Calculated properties

Calculations on Mo2Nb2RhTa (I4mm, no. 107) (external pressure of 12 GPa) with r²SCAN+SOC yield a volume of 15.7 Å³/atom.
Calculations on CsHO (Cmc21, no. 36) with LDA (remark: without LO-TO splitting) yield a top optical phonon of 2887 cm-1.
With EAM (force field), we obtain for Zr4Ta4AgAu3 (I4mm) (remark: doubtful: it relaxed to a cell whose proportions differ from the given one's by over 8%) a bulk modulus of 140 GPa.
With r²SCAN+rVV10, we obtain for BrCl5K2Mn (I4mm, no. 107) (remark: doubtful) a hole mass (harmonic mean over directions) of 1.101 m_e.
With r²SCAN+rVV10, we obtain for 1T-Se2Sn (+4.5% uniaxial deformation along [11-20]) an energy relative to the unstrained cell of 14.39 meV/atom and a uniaxial stress, positive in tension of 3.721 GPa.
Calculations on Cd2O8Zr3 (C2/m, no. 12) with r²SCAN yield a mean distance from the Cd site to its 6 nearest neighbours of 2.444 Å.
Calculations on ScRhPt2 (P4/mmm) (on the lattice of ScRhAu2) with TPSS yield a density of states within about 0.2 eV of the Fermi level of 0.944 states/eV per atom and a mean Fermi velocity of 3.880 10⁵ m/s.
With GGA-PBEsol, we obtain for Ga5N4P (Imm2, no. 44) a lowest optical phonon at the zone centre (negative if imaginary) of 99.94 cm⁻¹.